Task: estimate the DFT-PBEsol result for InFeO₃ (P6₃/mmc, hexagonal) (biaxial ε∥ = -1%, (0001) plane).
Answer: lattice strain Δd/d0 of the (0001) planes 0.900 %

Q: What does rVV10 give for GeBi₂Sb₂Se₇ (P3m1, trigonal) (biaxial ε∥ = +1%, (0001) plane)?
A: The lattice strain Δd/d0 of the (0001) planes is -1.073 %.

Q: What does DFT-PBEsol give for Cd₅SeTe₄ (R3m, rhombohedral) (biaxial ε∥ = -3.6%, (0001) plane)?
A: The lattice strain Δd/d0 of the (0001) planes is 3.174 %.

Q: What does PBE+D3(BJ) give for Sn4S7Se (P3m1) (+2.4% biaxial strain in the (0001) plane)?
A: The lattice strain Δd/d0 of the (0001) planes is -2.460 %.

Q: What does DFT-PBEsol give for hcp Co (biaxial ε∥ = +3.6%, (0001) plane)?
A: The lattice strain Δd/d0 of the (0001) planes is -1.975 %.

Task: estimate the DFT-PBE result for rhombohedral GaLaO₃ (biaxial ε∥ = +2.4%, (0001) plane).
Answer: lattice strain Δd/d0 of the (0001) planes -1.457 %

Task: estimate the DFT-PBEsol result for CuAlAsCl (R3m) (-2.4% biaxial strain in the (0001) plane).
Answer: lattice strain Δd/d0 of the (0001) planes 1.702 %

Q: What does DFT (LDA) give for alpha-Si3N4 (P31c) (+0.8% biaxial strain in the (0001) plane)?
A: The lattice strain Δd/d0 of the (0001) planes is -0.461 %.

Task: estimate the DFT-PBEsol result for beta-Nb₂N (P3̄1m, trigonal) (biaxial ε∥ = -2.4%, (0001) plane).
Answer: lattice strain Δd/d0 of the (0001) planes 2.104 %

Q: What does PBE+D3(BJ) give for Sb₂Se₂Te (R3m, rhombohedral) (biaxial ε∥ = -1%, (0001) plane)?
A: The lattice strain Δd/d0 of the (0001) planes is 1.079 %.

Task: estimate the DFT (r2SCAN) result for CdS (P3m1, trigonal) (biaxial ε∥ = +1.5%, (0001) plane).
Answer: lattice strain Δd/d0 of the (0001) planes -1.384 %

Q: What does DFT-PBE give for SiO₂ (P6₂22, hexagonal) (biaxial ε∥ = -2%, (0001) plane)?
A: The lattice strain Δd/d0 of the (0001) planes is 2.326 %.

Q: What does rVV10 give for W₂SeTe₃ (P3m1, trigonal) (biaxial ε∥ = +2.4%, (0001) plane)?
A: The lattice strain Δd/d0 of the (0001) planes is -1.247 %.

Q: What does DFT-PBE give for PtNi₃Ga₄ (R3, rhombohedral) (biaxial ε∥ = +1.5%, (0001) plane)?
A: The lattice strain Δd/d0 of the (0001) planes is -1.490 %.

Task: estimate the r2SCAN+rVV10 result for PbCdSSe (R3m) (-1.5% biaxial strain in the (0001) plane).
Answer: lattice strain Δd/d0 of the (0001) planes 1.085 %

Task: estimate the DFT (LDA) result for Ga₂InAl₂N₅ (R3m, rhombohedral) (biaxial ε∥ = -1%, (0001) plane).
Answer: lattice strain Δd/d0 of the (0001) planes 0.350 %